Simulation summary

Q: What does r2SCAN+D3(BJ)-ATM give for the (100) β-NaFeO2-type InLiS2 surface (3.4 Å slab)?
A: The ionization energy is 6.39 eV.

Task: estimate the HLE16 result for the (110) ZrCuTlSe3 surface in Cmcm, orthorhombic (11.0 Å slab).
Answer: ionization energy 6.20 eV

Q: What does r²SCAN give for selenium on the sulfur site (next to 1 Mo and 2 W) in a sheet of MoWS2Te2 (1-in-12 replacement) (remark: doubtful)?
A: The ionization energy is 4.50 eV.

Q: What does vdW-DF-cx give for the (100) AlZn2AgSe4 surface in I-42m, tetragonal (14.4 Å slab)?
A: The ionization energy is 5.53 eV.

Task: estimate the rev-vdW-DF2 result for a sheet of Ga2SeS in R3m (3 layers) (remark: doubtful).
Answer: ionization energy 5.35 eV

Q: What does WC give for a freestanding sheet of ZrI2?
A: The ionization energy is 3.90 eV.

Q: What does GGA-PBEsol give for the (010) surface of SrWO4 in P2/c (5.8 Å film)?
A: The ionization energy is 6.99 eV.

Task: estimate the r2SCAN+D4 result for the (010) Cs2TeO2F4 surface in C2/m, monoclinic (6.3 Å slab).
Answer: ionization energy 5.89 eV

Q: What does N12-SX give for the (100) ZnLaPO surface in P4/nmm, tetragonal (6.0 Å slab)?
A: The ionization energy is 3.96 eV.

Q: What does GGA-PBEsol give for the (010) SnAu2BaS4 surface in I222, orthorhombic (11.5 Å slab)?
A: The ionization energy is 5.77 eV.

Q: What does TASK give for the (11-20) Sn2PbS3 surface in P-3m1, trigonal (8.2 Å slab)?
A: The ionization energy is 4.45 eV.

Q: What does HSE03 give for the (010) Zn3Hg2Se4Te surface in R3m, rhombohedral (4.2 Å slab)?
A: The ionization energy is 5.98 eV.